r²SCAN on HSE06 geometries run on AlN, Y-vacancy pair (Y_Al–V_N), charge +2, spin 1/2, about Cs symmetry, nucleus: N with 4 Al at 1.85 to 1.94 Å, 1.85 Å from the atom with the most spin, mean of 2 alike finished: ¹⁴N nuclear quadrupole coupling constant = 0.72 MHz, integrated spin magnetization in the atom's Voronoi volume = 0.018 electrons
r²SCAN on HSE06 geometries run on GaN, Os-for-Ga substitution (Os_Ga), charge +2, spin 1/2, about Cs symmetry, nucleus: N with 1 Os at 1.88 Å and 3 Ga at 2.02 to 2.06 Å, 1.88 Å from the atom with the most spin, mean of 2 alike finished: ¹⁴N nuclear quadrupole coupling constant = 0.80 MHz, integrated spin magnetization in the atom's Voronoi volume = 0.077 electrons
r²SCAN on HSE06 geometries run on hexagonal BN, N-on-B antisite (N_B), at the measured lattice, charge +1, spin 1/2, about D3h symmetry, nucleus: N with 1 N at 1.38 Å and 2 B at 1.48 Å, 1.38 Å from the atom with the most spin, mean of 3 alike finished: ¹⁴N nuclear quadrupole coupling constant = 5.52 MHz, integrated spin magnetization in the atom's Voronoi volume = 0.109 electrons